Calculated properties

SrCaPI (space group R3m)
functional: HSE06
calculated largest eigenvalue gap in the neighborhood of the Fermi level: 2.378 eV
calculated HOMO-LUMO gap: 2.378 eV